First-principles data

When the (11-20) surface of PdSe in R3m (5.3 Å film) is calculated with PET-MAD-S 1.6 (machine-learned potential), the surface energy σ is 0.40 J m⁻².